With transition-state theory on PBEsol, we obtain for a Zn monomer at a close-packed step on Rh(100) (remark: the same calculation in r2SCAN+rVV10 missed its lab check on barriers) a hop frequency per pathway along the bottom of the step at 25 °C of 18000 s⁻¹, a hop frequency per pathway along the bottom of the step at 100 °C of 860000 s⁻¹, a hop frequency per pathway along the bottom of the step at 250 °C of 7.2e+07 s⁻¹ and a hop frequency per pathway along the bottom of the step at 400 °C of 8.3e+08 s⁻¹. With r2SCAN-D4/SMD//B3LYP-D4 with 12 explicit outer waters, we obtain for the complexation equilibrium [Mn(C3H2O4)(H2O)4](aq) + C3H2O4²⁻(aq) ⇌ [Mn(C3H2O4)2(H2O)2]²⁻(aq) + 2 H2O (ligand, in any protonation state: malonate) (remark: the same calculation in ωB97M-V/SMD missed its lab check; the method's mean absolute error on like measurements is 2.9 log units) a log10 of the association constant at 25 °C of 1.6. Calculations on an ordered monolayer of the amine C6H7N (R-NH2 → RNH2*, R = phenyl) on (10-10) face of bare ruthenium (3.49 molecules per nm², 2 per cell) with optB88-vdW on rev-vdW-DF2 geometries (remark: not checked against measurements; a ring has leant over, and binds through its carbons) yield an average reaction energy per adsorbate (uncoated surface and gas as reference, negative = favourable) of -1.71 eV. With HSE06 hybrid DFT, we obtain for Lu on Hf's site next to Ti on Hf's site in monoclinic HfO2 (P21/c) (charge +2, spin 3/2, about C1 symmetry, nucleus: Hf with 7 O at 2.03 to 2.29 Å, 2.29 Å from the atom with the most spin) an atomic spin population (Voronoi partitioning) of -0.021 electrons, a s contribution to the site's PAW-sphere spin magnetisation of -0.001 electrons, an integrated p spin density inside the atomic PAW sphere of -0.002 electrons and a d-projected spin magnetization within the atom's PAW sphere of -0.021 electrons. With r2SCAN molecular dynamics, we obtain for the recoil ejection of S from the surface of S-modified Mo(100) (5.1 S nm⁻² added to the bare surface) (kick along the outward normal to the S atom, which has 5 S-Mo bonds to the surface and is outermost, 0.79 nm² cell at 0 K, one trajectory after a recoil of 7.471 eV) a surface-normal KE of S (t = 8.13 fs) of 6.73 eV, a surface-normal KE of S (t = 17.01 fs) of 5.29 eV, a surface-normal KE of S (t = 25.47 fs) of 3.85 eV, a surface-normal KE of S (t = 37.99 fs) of 2.21 eV, a surface-normal KE of S (t = 54.43 fs) of 1.37 eV and a surface-normal KE of S (t = 71.41 fs) of 0.93 eV. Calculations on the band of the bend of OH bonded to Hf and In (the higher in wavenumber of 2 such; one mode per cell) at the reacting site after the step O-HfCl3* + H2O → O-HfCl2(OH)* + HCl (earlier: HfCl4 binds at O-H and loses Cl as HCl) on amorphous InGaZnO4 with a surface OH density of 6.9 nm⁻² (1.2 nm² cell) with r2SCAN+rVV10 (remark: not checked against measurements; one small patch, and a learned potential made the glass; other bonds also changed, which the equation doesn't show; the product may have lower forms) yield a surface-normal component of the infrared intensity per cell of 17 km/mol. Calculations on the (11-20) face of 4H-SiC, initially bare, after adsorbing 7.5 HBr per square nanometre (1.07 nm² cell) with RPBE//r2SCAN+rVV10 (remark: r2SCAN+rVV10 missed its lab check on level shifts) yield a vacuum level offset between the modified and unmodified surfaces (modified minus unmodified), referenced to the bulk-like region of the slab of 0.32 eV. Calculations on the vapor-phase protonolysis of Hf(N(CH3)2)4 with HI, yielding Hf(N(CH3)2)3I + HN(CH3)2 with ωB97X-D3(BJ) yield a r(Hf–N) of the reacting bond in the first reactant of 2.05 Å, a first-reactant Mayer bond order for the Hf–N bond that undergoes reaction of 1.04, a q_Hirshfeld(Hf) in the first reactant of 0.70 e, a length of the hydrogen–iodine bond that reacts in the second reactant of 1.61 Å and a MBO(H–I) for the reacting bond in the second reactant of 0.99. With PBEsol ΔSCF on r2SCAN+rVV10 geometries, we obtain for a Ga atom (in C4H10Ga; bonded to 2 C, and to 2 Ge of the surface) of reacted GaEt3 (split into C4H10Ga (on Ge) and C2H5 (on Ge)) on bare (100)-oriented germanium surface with asymmetric dimers in a primitive (2×2) pattern (coverage 0.78 per nm²) (remark: its lab check passed, but had no case like this; its calibration, in a metal, may not carry over; other products may be lower) an EB(Ga 2p3/2) (adsorbate-free surface E_vac = 0, calibrated to one experimental line) of 1120.86 eV. With r2SCAN+rVV10 on rev-vdW-DF2 geometries, we obtain for an ordered monolayer of the carboxylic acid C19H38O2 (R-COOH → RCOO* + H*, R = octadecyl, H* on a surface anion) on unfunctionalized RuO2(110) (remark: not checked against measurements; r2SCAN+rVV10's magnetism here may be an artefact; a small difference, which magnifies errors; at one density or more, without spin, though the layer may be magnetic) an incremental reaction energy per added molecule (2.55 → 3.40 nm⁻², negative if exothermic) of -3.0 eV. With r2SCAN meta-GGA, we obtain for BeCu (110) (#221) (17.0 Å slab, relaxed in the 1×1 cell, cut between atomic planes 1.89 Å apart, with Cu and Be outermost on both sides) an E_vac − EF of 5.12 eV. Calculations on an In atom (with a share of the trapped electrons; neighbours O at 2.14, 2.17, 2.19, 2.21 and 2.32 Å; nearest metal In at 3.00 Å; 2.94 Å from the defect) at interstitial H (charge -1; as a hydroxyl; nearest metals In at 2.3 Å, In at 2.6 Å, In at 2.7 Å, In at 2.9 Å and In at 3.0 Å) in In2O3 in the amorphous state with r2SCAN meta-GGA (remark: a learned potential made the glass; metals trap two of the electrons, and in HSE06 such forms are almost never as stable as charge +1; includes a lasting rearrangement of the glass) yield a number of s electrons gained within the atom's sphere on introducing the defect of 0.06. Calculations on the band of the bend of SiH bonded to three Si (4 modes per cell) at the reacting site after the step PH3(g) → PH2* + H* (at two bonded surface atoms (bare Ge and bare Ge)) on otherwise H-passivated (110) surface of Si (1.3 nm² cell) with rev-vdW-DF2 (remark: the product may have lower forms) yield an intensity-weighted mean harmonic frequency of 608 cm^-1. With r2SCAN meta-GGA, we obtain for a free-standing 1.13 nm thick (11-20) film of MoP (P-6m2) (7 atomic layers, with 5.6 H atoms/nm² adsorbed in an ordered layer on the top face) (remark: magnetic here, unlike the bulk, perhaps spuriously) a relaxed interlayer distance between layers 1 and 2 from the top of 1.607 Å, a relaxed interlayer distance between layers 2 and 3 from the top of 1.598 Å and a relaxed interlayer distance between layers 3 and 4 from the top of 1.628 Å. Calculations on SiH2I2 on Ni/Si-terminated NiSi(111) with 6.9 preadsorbed Cl atoms/nm² (1.16 nm² cell) with r2SCAN+rVV10//rev-vdW-DF2 (remark: the same calculation in rev-vdW-DF2 missed its lab check on clean surfaces; it may split as it lands) yield an adsorption energy (negative values indicate binding) of -0.49 eV. With r2SCAN+rVV10, we obtain for the ligand transfer F* + In(CH3)3 → CH3* + InF(CH3)2, which hands CH3 to a top Li atom (originally bonded to 5 F) on LiF surface with (100) orientation (1.18 nm² cell) (remark: this method missed its lab check on barriers; no saddle was found; the ligand ends on another atom) a forward activation barrier starting from the adsorbed reactant of 3.06 eV. With r2SCAN meta-GGA, we obtain for a Zr-on-Al substitution (Zr_Al) in AlSc (#221) (remark: not checked against measurements) a Zr impurity formation energy, referenced to bulk Zr and bulk Al of 0.67 eV. With rev-vdW-DF2//r2SCAN+rVV10, we obtain for RuCp2 adsorbed on bare diamond(100), with symmetric dimers (2×1) (coverage 0.99 per nm², intact) (remark: the same calculation in r2SCAN+rVV10 missed its lab check; partly dissociated, with a bond stretched by over 18%; at best metastable, as a reacted form is lower in r2SCAN+rVV10) an E_ads (negative for stable adsorption) of -4.23 eV. With r2SCAN meta-GGA, we obtain for interstitial H near the interface of pseudomorphic Ge on Si(001) (4.1 Å into the Si from interface 1, bonded to 2 Si at charge +1, bonded to 1 Si at charge -1) (remark: one site in one model; shallow levels aren't counted) a stable charge q for EV ≤ EF ≤ EC of Ge of -1 e. With r2SCAN+rVV10 on rescaled rev-vdW-DF2 geometries, we obtain for rhodium incorporated at one Si lattice site 5.3 Å beneath the ZrSi2(021) surface (Si-terminated) (axes c < a < b, Rh relaxes off the site) (remark: the same calculation in rev-vdW-DF2 missed its lab check on pure metals) a substitution energy of Rh for Si relative to bulk Rh and bulk Si of 0.27 eV. Calculations on a Sr–Ti defect pair (Sr_Hf–Ti_Hf) in ZrHfO4 (#7) (polar orthorhombic phase, Hf and Zr in alternate (001) planes, charge -1, spin 1/2, about C1 symmetry, nucleus: Hf with 7 O at 2.04 to 2.27 Å, 3.14 Å from the atom with the most spin) with r2SCAN on HSE06 geometries (remark: this charge is never the stable one; the isotropic part lacks core polarization) yield an A_iso(¹⁷⁷Hf) of -6.05 MHz and an axial part (A∥ − A_iso)/2 of the ¹⁷⁷Hf hyperfine tensor of -0.27 MHz. Calculations on a free-standing (0001) film of 6 cation layers cut from wurtzite (P63mc) GaN (2×2 cell, with 1 × (N³⁻ added on the positive face and N³⁻ taken off on the negative face) per 35 Å² cell) with r2SCAN+rVV10 (remark: not checked against measurements) yield an ECN of cation layer 1 from the P+ surface of 3.7, an ECN of cation layer 2 from the P+ surface of 3.9, an ECN of cation layer 3 from the P+ surface of 4.0, an ECN of cation layer 4 from the P+ surface of 4.0, an ECN of cation layer 5 from the P+ surface of 4.0 and an ECN of cation layer 6 from the P+ surface of 3.1. With r2SCAN with semicore states, we obtain for an In atom (bonded to 4 O at 2.01 to 2.14 Å) in a-In–Ga–Zn–O with cation ratio In:Ga:Zn = 2:1:3 (defect-free, quenched sample 6) (remark: such values missed their lab check, which had only other elements; a learned potential made the glass) an indium-115 quadrupolar coupling C_Q of 380 MHz. With r2SCAN+rVV10 + harmonic transition-state theory on rescaled r2SCAN geometries and vibrations, we obtain for B migration by the interstitial mechanism in Zr (P63/mmc) (in the slowest direction, along [001]) (remark: the same calculation in r2SCAN missed its lab check on diffusivities) a log10 of the diffusion coefficient in m²/s at 100 °C of -27.8, a log10 of the diffusion coefficient in m²/s at 400 °C of -18.0, a log10 of the diffusion coefficient in m²/s at 800 °C of -13.5, an activation energy for diffusion from the Arrhenius slope at 400 °C of 1.63 eV and a common logarithm of the diffusion frequency factor D₀ in m²/s at 400 °C of -5.8.